Within rev-vdW-DF2, the band of the Sn-H stretch of SnH3 bonded to Si (the higher in wavenumber of 2 such; one mode per cell) at the reacting site after the step SnH4(g) → SnH3* + H* (at the two atoms of one dimer (bare Si and bare Si)) on clean Si(001)-2×1 (2.4 nm² cell) (remark: the product may have lower forms) is found to have a harmonic wavenumber of 1832 cm-1.